CuSc6C4 [Cmcm, #63] by r2SCAN => average Bader volume per Sc atom 10.7 Å^3, average Bader volume per Cu atom 26.3 Å^3, average Bader volume per C atom 18.7 Å^3